formula & symmetry & case & theory & remark & result \\
\hline
YZr2Ga9 & P4/mmm & v_Zr (q = 0), 24-atom cell & r2SCAN & - & average outward displacement of the defect's nearest neighbors -0.098 Å; maximum host-atom displacement Δr_max 0.163 Å \\
MgNi2Ga & - & (110) surface slab, about 8 Å thick, with Al for the outermost Ga & mBEEF & doubtful & electronic density of states near the Fermi level (within about 0.2 eV) 0.468 states/eV per atom \\
Ni5Ag3 & Cmmm & - & EAM (force field) & - & average volume per atom 13.8 Å³/atom \\
PTO & C2/c & Sb_Pb (site 2 of 2), 1 in 8 & LDA & doubtful: it includes the strain energy of another functional's geometry & substitution energy 1.64 eV \\
TiAu8 & I4/mmm & Cu_Au (next to 11 Au and 1 Ti), 1 in 24 & r2SCAN & - & a-axis length 8.892 Å; cell length c 3.915 Å; mean distance between the dopant and its 12 nearest neighbours 2.875 Å; atomic volume change ΔΩ/Ω_0 -1.118 % \\
Cu2CdSiS3Se & Cm & - & r²SCAN-L & doubtful: it includes the strain energy of another functional's geometry & ΔH_f -0.56 eV/atom \\
CsSnFBr2 & P21/m & (010) surface, 8.7 Å film & PBEsol & doubtful: the cells may differ in a second way, such as a distortion that only some of them made, so their differences needn't come from the stated change & ionization potential 5.47 eV \\
In3AlAs2Sb2 & Fmm2 & neutral As-on-Al antisite, 32-atom cell & M05 & - & calculated largest spacing between adjacent energy levels near the Fermi level 0.797 eV; calculated E_LUMO − E_HOMO 0.797 eV \\